Computed values

We ran PET-OMAD-S (machine-learned potential) on the (11-20) surface of trigonal BaSrPt2Ga2 (P-3m1, no. 164) (4.4 Å thick film) and found that its surface energy σ is 0.7 J m⁻².
When the (010) surface of Cd3S2Te (Imm2) (12.8 Å film) is calculated with r²SCAN+D3(BJ)-ATM+SOC, the VBM depth below vacuum is 5.4 eV.